First-principles data

O7SrV3 (Pmmn, No. 59), neutral O vacancy (Vac(O)), O-rich growth, Wyckoff site 2b at x = 0.25, y = 0.75, z = 0.11 by r2SCAN+U => total magnetic moment change ΔM 2 Bohr magnetons